Computed values

DFT (r2SCAN) predicts that orthorhombic FeRuPt14 (Amm2, no. 38) has a sizes of spin moments (with spin-orbit coupling, Fe) of 3.52 μB and a sizes of spin moments (with spin-orbit coupling, Ru) of 1.33 μB. r²SCAN+rVV10 gives orthorhombic RbLiUTe3 (Cmcm, no. 63) a sizes of spin moments (with spin-orbit coupling, U) of 2.03 μB. DFT (r2SCAN) predicts that monoclinic CuAuF6 (P2_1/c, no. 14) has a sizes of spin moments (with spin-orbit coupling, Cu) of 0.92 μB, a sizes of spin moments (with spin-orbit coupling, Au) of 0.66 μB and a net spin moment (with spin-orbit coupling) of 0.07 μB per formula unit. r²SCAN+rVV10 gives rhombohedral GdInTeSe (R3m, no. 160) a sizes of spin moments (with spin-orbit coupling, Gd) of 6.98 μB. r²SCAN+rVV10 predicts that trigonal NaScPuBr6 (P-31c, no. 163) has a sizes of spin moments (with spin-orbit coupling, Sc) of 0.29 μB, a sizes of spin moments (with spin-orbit coupling, Pu) of 5.08 μB and a net spin moment (with spin-orbit coupling) of 5.86 μB per formula unit. DFT (r2SCAN) gives monoclinic potassium osmate (K2OsO4) (C2/m, no. 12) a sizes of spin moments (with spin-orbit coupling, Os) of 0.66 μB and a sizes of spin moments (with spin-orbit coupling, O) of 0.18 μB. DFT (r2SCAN) gives tetragonal Co2WAl (P4/mmm, no. 123) a sizes of spin moments (with spin-orbit coupling, Co) of 1.16 μB. DFT (r2SCAN) predicts that monoclinic CsCoHfS3 (P2_1/m, no. 11) has a sizes of spin moments (with spin-orbit coupling, Co) of 1.73 μB.